DFT results

compound, space group, case, functional, remark, result
zinc-blende gallium arsenide, -, "missing As atom, lowest formation energy configuration for each q", hybrid DFT (HSE06), -, "ΔE_form at ε_vol = -1.5% (hydrostatic), q = +1, EF at VBM -55 meV; ΔE_form at ε_vol = +1.5% (hydrostatic), q = +1, EF at VBM 39 meV; ΔEf at -2% biaxial strain in the (001) plane, lowest-energy defect orientation, q = +1, EF = E_VBM -143 meV; ΔEf at +2% biaxial strain in the (001) plane, lowest-energy defect orientation, q = +1, EF = E_VBM 119 meV; change in defect formation energy at -1% strain under uniaxial stress along [110] for charge state +1, most favorable orientation, Fermi level at the VBM -44 meV; change in defect formation energy at +1% strain under uniaxial stress along [110] for charge state +1, most favorable orientation, Fermi level at the VBM 14 meV"
wurtzite gallium nitride, "P6₃mc, hexagonal", "Sb-on-N substitution, lowest formation energy configuration for each q", hybrid DFT (HSE06), the spin is unsure; not checked against measurements, "ΔE_form at ε_vol = -1.5% (hydrostatic), q = +2, EF at VBM 438 meV; ΔE_form at ε_vol = +1.5% (hydrostatic), q = +2, EF at VBM -427 meV; formation enthalpy change of the defect in charge state +2 with -2% equibiaxial strain in the (001) plane, Fermi energy at the valence-band edge 807 meV; change in defect formation energy at -1% strain under uniaxial stress along [100] for charge state +2, most favorable orientation, Fermi level at the VBM 208 meV; change in defect formation energy at +1% strain under uniaxial stress along [100] for charge state +2, most favorable orientation, Fermi level at the VBM -71 meV"
alpha-quartz silica, -, "C-on-Si substitution complexed with a F-on-O substitution, lowest formation energy configuration for each q", hybrid DFT (HSE06), depends on the cell's size; not checked against measurements, "ΔE_form at ε_vol = -1.5% (hydrostatic), q = -1, EF at VBM -110 meV; ΔE_form at ε_vol = +1.5% (hydrostatic), q = -1, EF at VBM 114 meV; formation enthalpy change of the defect in charge state -1 with -2% equibiaxial strain in the (001) plane, Fermi energy at the valence-band edge -257 meV; change in defect formation energy at -1% strain under uniaxial stress along [100] for charge state -1, most favorable orientation, Fermi level at the VBM -124 meV; change in defect formation energy at +1% strain under uniaxial stress along [100] for charge state -1, most favorable orientation, Fermi level at the VBM -11 meV"
wurtzite AlN, P63mc, "Ni on Al's site, in its lowest form at each charge", hybrid DFT (HSE06), not checked against measurements, "ΔE_form at ε_vol = -1.5% (hydrostatic), q = -2, EF at VBM 113 meV; ΔE_form at ε_vol = +1.5% (hydrostatic), q = -2, EF at VBM -116 meV; formation enthalpy change of the defect in charge state -2 with -2% equibiaxial strain in the (001) plane, Fermi energy at the valence-band edge 559 meV; formation enthalpy change of the defect in charge state -2 with +2% equibiaxial strain in the (001) plane, Fermi energy at the valence-band edge -653 meV; change in defect formation energy at -1% strain under uniaxial stress along [100] for charge state -2, most favorable orientation, Fermi level at the VBM 109 meV; change in defect formation energy at +1% strain under uniaxial stress along [100] for charge state -2, most favorable orientation, Fermi level at the VBM -126 meV"
diamond cubic Si, Fd-3m, "interstitial Cl, in its lowest form at each charge", hybrid DFT (HSE06), -, "formation energy relative to the unstrained crystal at -1.5% hydrostatic volume strain, defect charge 0 168 meV; formation energy relative to the unstrained crystal at +1.5% hydrostatic volume strain, defect charge 0 -166 meV; formation energy shift for q = 0 under -2% in-plane biaxial strain on (001), energetically preferred orientation 242 meV; formation energy at -1% strain under [110] uniaxial stress relative to the unstrained crystal, charge state 0, energetically most favourable orientation -4 meV; formation energy at +1% strain under [110] uniaxial stress relative to the unstrained crystal, charge state 0, energetically most favourable orientation -131 meV"
theta-alumina, "C2/m, monoclinic", "Si-on-Al substitution complexed with a missing O atom, lowest formation energy configuration for each q", hybrid DFT (HSE06), not checked against measurements, "ΔE_form at ε_vol = -1.5% (hydrostatic), q = -1, EF at VBM -5 meV; ΔE_form at ε_vol = +1.5% (hydrostatic), q = -1, EF at VBM -4 meV; formation enthalpy change of the defect in charge state -1 with -2% equibiaxial strain in the (001) plane, Fermi energy at the valence-band edge -61 meV; formation enthalpy change of the defect in charge state -1 with +2% equibiaxial strain in the (001) plane, Fermi energy at the valence-band edge -53 meV; formation energy change ΔE_form at the VBM for defect charge -1 (uniaxial stress ∥ [100], -1% strain) 22 meV; formation energy change ΔE_form at the VBM for defect charge -1 (uniaxial stress ∥ [100], +1% strain) -27 meV"
diamond-cubic Ge, Fd-3m, "B on Ge's site next to interstitial F, in its lowest form at each charge", hybrid DFT (HSE06), -, "formation energy relative to the unstrained crystal at -1.5% hydrostatic volume strain, defect charge 0 -18 meV; formation energy relative to the unstrained crystal at +1.5% hydrostatic volume strain, defect charge 0 16 meV; formation energy shift for q = 0 under -2% in-plane biaxial strain on (001), energetically preferred orientation -41 meV; formation energy shift for q = 0 under +2% in-plane biaxial strain on (001), energetically preferred orientation 22 meV; formation energy at -1% strain under [110] uniaxial stress relative to the unstrained crystal, charge state 0, energetically most favourable orientation -53 meV; formation energy at +1% strain under [110] uniaxial stress relative to the unstrained crystal, charge state 0, energetically most favourable orientation -40 meV"
monoclinic gallium oxide, -, "Li-on-Ga substitution complexed with a N-on-O substitution, lowest formation energy configuration for each q", hybrid DFT (HSE06), the supercell may bias an open shell's anisotropy; not checked against measurements, "ΔE_form at ε_vol = -1.5% (hydrostatic), q = +1, EF at VBM 99 meV; ΔE_form at ε_vol = +1.5% (hydrostatic), q = +1, EF at VBM -116 meV; formation enthalpy change of the defect in charge state +1 with -2% equibiaxial strain in the (001) plane, Fermi energy at the valence-band edge 74 meV; formation enthalpy change of the defect in charge state +1 with +2% equibiaxial strain in the (001) plane, Fermi energy at the valence-band edge -156 meV; formation energy change ΔE_form at the VBM for defect charge +1 (uniaxial stress ∥ [100], -1% strain) 23 meV; formation energy change ΔE_form at the VBM for defect charge +1 (uniaxial stress ∥ [100], +1% strain) -33 meV"
bixbyite In2O3, Ia-3, "Ca on In's site, in its lowest form at each charge", hybrid DFT (HSE06), not checked against measurements, "ΔE_form at ε_vol = -1.5% (hydrostatic), q = -1, EF at VBM 91 meV; ΔE_form at ε_vol = +1.5% (hydrostatic), q = -1, EF at VBM -91 meV; ΔEf at -2% biaxial strain in the (001) plane, lowest-energy defect orientation, q = -1, EF = E_VBM 77 meV; ΔEf at +2% biaxial strain in the (001) plane, lowest-energy defect orientation, q = -1, EF = E_VBM -166 meV; change in defect formation energy at -1% strain under uniaxial stress along [110] for charge state -1, most favorable orientation, Fermi level at the VBM 10 meV; change in defect formation energy at +1% strain under uniaxial stress along [110] for charge state -1, most favorable orientation, Fermi level at the VBM -31 meV"
C, Fd-3m, "Ti on C's site, in its lowest form at each charge", hybrid DFT (HSE06), -, "formation energy relative to the unstrained crystal at -1.5% hydrostatic volume strain, defect charge 0 493 meV; formation energy relative to the unstrained crystal at +1.5% hydrostatic volume strain, defect charge 0 -484 meV; formation energy shift for q = 0 under -2% in-plane biaxial strain on (001), energetically preferred orientation 1141 meV; formation energy shift for q = 0 under +2% in-plane biaxial strain on (001), energetically preferred orientation -1150 meV; formation energy at -1% strain under [110] uniaxial stress relative to the unstrained crystal, charge state 0, energetically most favourable orientation 173 meV; formation energy at +1% strain under [110] uniaxial stress relative to the unstrained crystal, charge state 0, energetically most favourable orientation -388 meV"
hexagonal lanthanum oxide, -, "Sn-on-La substitution, lowest formation energy configuration for each q", hybrid DFT (HSE06), not checked against measurements, "ΔE_form at ε_vol = -1.5% (hydrostatic), q = -1, EF at VBM 20 meV; ΔE_form at ε_vol = +1.5% (hydrostatic), q = -1, EF at VBM -33 meV; formation enthalpy change of the defect in charge state -1 with -2% equibiaxial strain in the (001) plane, Fermi energy at the valence-band edge 1 meV; formation enthalpy change of the defect in charge state -1 with +2% equibiaxial strain in the (001) plane, Fermi energy at the valence-band edge -176 meV; change in defect formation energy at -1% strain under uniaxial stress along [100] for charge state -1, most favorable orientation, Fermi level at the VBM -32 meV; change in defect formation energy at +1% strain under uniaxial stress along [100] for charge state -1, most favorable orientation, Fermi level at the VBM -21 meV"
4H-silicon carbide, -, "Be-on-Si substitution, lowest formation energy configuration for each q", hybrid DFT (HSE06), not checked against measurements, "ΔE_form at ε_vol = -1.5% (hydrostatic), q = -1, EF at VBM -5 meV; ΔE_form at ε_vol = +1.5% (hydrostatic), q = -1, EF at VBM -2 meV; formation enthalpy change of the defect in charge state -1 with -2% equibiaxial strain in the (001) plane, Fermi energy at the valence-band edge -153 meV; formation enthalpy change of the defect in charge state -1 with +2% equibiaxial strain in the (001) plane, Fermi energy at the valence-band edge -121 meV; change in defect formation energy at -1% strain under uniaxial stress along [100] for charge state -1, most favorable orientation, Fermi level at the VBM -88 meV; change in defect formation energy at +1% strain under uniaxial stress along [100] for charge state -1, most favorable orientation, Fermi level at the VBM -48 meV"
cubic scandium oxide, -, "missing Sc atom, lowest formation energy configuration for each q", hybrid DFT (HSE06), the supercell may bias an open shell's anisotropy; not checked against measurements, "formation energy relative to the unstrained crystal at -1.5% hydrostatic volume strain, defect charge 0 62 meV; formation energy relative to the unstrained crystal at +1.5% hydrostatic volume strain, defect charge 0 -78 meV; formation energy shift for q = 0 under -2% in-plane biaxial strain on (001), energetically preferred orientation -55 meV; formation energy shift for q = 0 under +2% in-plane biaxial strain on (001), energetically preferred orientation -270 meV; formation energy at -1% strain under [110] uniaxial stress relative to the unstrained crystal, charge state 0, energetically most favourable orientation -84 meV; formation energy at +1% strain under [110] uniaxial stress relative to the unstrained crystal, charge state 0, energetically most favourable orientation -82 meV"
wurtzite zinc oxide, -, "native O interstitial, lowest formation energy configuration for each q", hybrid DFT (HSE06), not checked against measurements, "formation energy relative to the unstrained crystal at -1.5% hydrostatic volume strain, defect charge 0 154 meV; formation energy relative to the unstrained crystal at +1.5% hydrostatic volume strain, defect charge 0 -149 meV; formation energy at -2% (001) biaxial strain relative to the unstrained crystal, q = 0 245 meV; formation energy at +2% (001) biaxial strain relative to the unstrained crystal, q = 0 -253 meV; formation energy at -1% strain under [100] uniaxial stress relative to the unstrained crystal, charge state 0, energetically most favourable orientation 13 meV; formation energy at +1% strain under [100] uniaxial stress relative to the unstrained crystal, charge state 0, energetically most favourable orientation -47 meV"
rock-salt titanium nitride, "Fm3̄m, cubic", P-on-Ti substitution, DFT (PBEsol), not checked against measurements, "formation energy relative to the unstrained crystal at -1.5% hydrostatic volume strain -57 meV; formation energy relative to the unstrained crystal at +1.5% hydrostatic volume strain 49 meV; strain-induced change in formation energy, (001) biaxial strain of -2% -156 meV; strain-induced change in formation energy, (001) biaxial strain of +2% 76 meV; change in defect formation energy at -1% strain under uniaxial stress along [100] -28 meV; change in defect formation energy at +1% strain under uniaxial stress along [100] 20 meV"
theta-CuAl2, I4/mcm, W on Cu's site, DFT (PBEsol), not checked against measurements, "formation energy relative to the unstrained crystal at -1.5% hydrostatic volume strain 102 meV; formation energy relative to the unstrained crystal at +1.5% hydrostatic volume strain -96 meV; strain-induced change in formation energy, (001) biaxial strain of -2% 213 meV; strain-induced change in formation energy, (001) biaxial strain of +2% -200 meV; change in defect formation energy at -1% strain under uniaxial stress along [100] 32 meV; change in defect formation energy at +1% strain under uniaxial stress along [100] -32 meV"